We ran HSE06 + SOC on the AlxGa1−xAs (x = 0.1875)–InxGa1−xP (x = 0.375) heterointerface, strained to GaAs (001) and found that its conduction band discontinuity ΔEc (positive if higher in the second layer) is 0.096 eV, its valence band discontinuity ΔEv (positive if higher in the first layer) is 0.322 eV, its calculated Eg(first layer) is 1.534 eV and its calculated Eg(second layer) is 1.951 eV.

When a Na contact on GaN (10-10) is calculated with r2SCAN with HSE06 band edges (remark: this method failed its lab check), the n-type SBH is 0.84 eV and the p-type SBH is 2.31 eV.

When Fd-3m Ge (100) covered by P42/mnm MgF2 (100) is calculated with r2SCAN+rVV10 with HSE06 band edges, the valence band discontinuity ΔEv (positive if higher in the film) is -6.69 eV and the conduction band discontinuity ΔEc (positive if higher in the film) is 2.27 eV.

When a Fm-3m Co2FeAl (100)/Pnma SrSnO3 (010) Schottky contact is calculated with r2SCAN+rVV10 with HSE06 band edges (remark: this method failed a lab check: a barrier's change between two metals on one substrate), the n-type SBH is 0.55 eV and the p-type SBH is 3.03 eV.

When a Ti3Rh5 contact on AlGaN2 (000-1) is calculated with r2SCAN, the areal energy density of the interface is 1.54 J m-2.

We ran r2SCAN on a NiSi contact on Si (110), with segregated Pd and found that its areal energy density of the interface is 0.95 J m-2.

When Pbcn W2C (101) deposited on I4/mmm WSi2 (101) is calculated with r2SCAN+rVV10, the interface separation energy is 3.74 J m-2, the d_min (film–substrate) is 1.99 Å and the interfacial contact potential is -0.59 eV.

We ran r2SCAN+rVV10 on R-3m B6P (10-11) deposited on R3m GeTe (11-20) and found that its interface separation energy is 2.10 J m-2, its d_min (film–substrate) is 2.15 Å and its potential step due to the interface dipole is 0.77 eV.

When the InxAl1−xAs (x = 0.3125)–InP heterointerface, strained to InP (110) is calculated with HSE06 + SOC, the conduction band discontinuity ΔEc (positive if higher in the second layer) is -0.400 eV, the valence band discontinuity ΔEv (positive if higher in the first layer) is 0.152 eV, the calculated Eg(first layer) is 1.633 eV and the calculated Eg(second layer) is 1.384 eV.

We ran r2SCAN+rVV10 on Pbca HfO2(011) on Fm-3m Pt(111) (remark: this method missed its lab check) and found that its film electronic permittivity (out-of-plane) is 4.80.

We ran r2SCAN+rVV10 on Ia-3 Lu2O3 (110) deposited on Ia-3 Gd2O3 (110) and found that its interface separation energy is 3.13 J m-2, its d_min (film–substrate) is 2.17 Å and its potential step due to the interface dipole is 0.59 eV.

We ran HSE06 + SOC on the AlxGa1−xN (x = 0.25)–InxAl1−xN (x = 0.0625) heterointerface, strained to AlN (0001) and found that its conduction band discontinuity ΔEc (positive if higher in the second layer) is 0.659 eV, its calculated Eg(first layer) is 3.856 eV and its calculated Eg(second layer) is 4.974 eV.

We ran r2SCAN+rVV10 on Pnnm CuSe2 (010) deposited on P-31c Ti6O (10-10) and found that its interface separation energy is 4.65 J m-2, its d_min (film–substrate) is 2.40 Å and its interfacial contact potential is 2.00 eV.

When Fm-3m Pd (100) deposited on P63/mmc LaSeF (10-10) is calculated with r2SCAN+rVV10 (remark: this method failed a lab check: work of separation), the interface separation energy is 0.56 J m-2.

When Fm-3m ZrO2 (111) covered by Fddd RuAl2 (001) is calculated with r2SCAN+rVV10 with HSE06 band edges, the valence band discontinuity ΔEv (positive if higher in the film) is 4.14 eV and the conduction band discontinuity ΔEc (positive if higher in the film) is -0.26 eV.

We ran r2SCAN+rVV10 on Pm-3m FeCo(110) on Fm-3m YP(100) and found that its interface separation energy is 2.48 J m-2, its d_min (film–substrate) is 2.31 Å and its interfacial contact potential is 0.96 eV.

We ran r2SCAN+rVV10 on Pm-3n V3Sn (111) deposited on Fm-3m Li2Te (111) (remark: this method failed a lab check: work of separation) and found that its interface separation energy is 1.11 J m-2.

We ran r2SCAN on a WNi4 contact on Ge (100) and found that its areal energy density of the interface is 0.51 J m-2.

When a Pnma Co2Si (001)/F-43m InAs (110) Schottky contact is calculated with r2SCAN+rVV10 with HSE06 band edges (remark: this method failed a lab check: a barrier's change between two metals on one substrate), the n-type SBH is -0.45 eV and the p-type SBH is 0.74 eV.

We ran r2SCAN+rVV10 with HSE06 band edges on Pm-3m BaSnO3(110) on R-3m BaGeF6(01-12) and found that its valence band discontinuity ΔEv (positive if higher in the film) is 3.07 eV and its conduction band discontinuity ΔEc (positive if higher in the film) is -2.90 eV.

When a HfGe2 contact on Ge (100) is calculated with r2SCAN, the areal energy density of the interface is 0.98 J m-2.

When Fm-3m ThP (100) deposited on Cmc21 Gd3GaO6 (110) is calculated with r2SCAN+rVV10, the d_min (film–substrate) is 2.22 Å and the potential step due to the interface dipole is 1.07 eV.

We ran r2SCAN on Re3Ga deposited on a-HfO2 (remark: a learned potential made the glass; this method failed a lab check: effective work function on HfO₂) and found that its EWF is 3.976 eV.

When P2/c InNbO4 (010) covered by I4/mmm Ba2ZnN2 (110) is calculated with r2SCAN+rVV10 with HSE06 band edges, the valence band discontinuity ΔEv (positive if higher in the film) is 2.51 eV and the conduction band discontinuity ΔEc (positive if higher in the film) is -1.18 eV.